{"formula": "XeF₂* on m-HfO₂(001) fluorinated with 7.6 bridging F per nm²", "case": "coverage 0.95 per nm², reacted: split into Xe (unbound) and 2 × F (on Hf), 2 Xe-F bonds opened", "xc": "rev-vdW-DF2//r²SCAN+rVV10", "remark": "not checked against measurements; one of several forms of this termination; the surface is metastable, as it has a lower form; other products may be lower", "reaction energy for chemisorption from the gas, with reaction at the surface (negative = exothermic) [eV]": -0.91}